Calculated properties

According to r2SCAN, VWC (Pmn21) has a density of states within about 0.2 eV of the Fermi energy of 0.510 states/eV per atom.
At the r2SCAN level, ZrTaCN (P4/mmm) (-0.8% uniaxial strain parallel to [001]) shows a density of states within about 0.2 eV of the Fermi energy of 0.315 states/eV per atom, a Fermi velocity averaged over the Fermi surface of 9.151 10⁵ m/s, a strain energy per atom of 1.495 meV per atom and a σ (uniaxial, tension positive) of -4.415 GPa.
At the PBE level, Sn3SiO8 (R-3) (uniaxial strain ∥ [11-20]: +3%, transverse dimensions constant) shows an effective mass of electrons of 0.13 m0.
At the PBE level, T′-La2CuO4 (I4/mmm) (remark: doubtful) shows a density of states within about 0.2 eV of the Fermi energy of 0.118 states/eV per atom.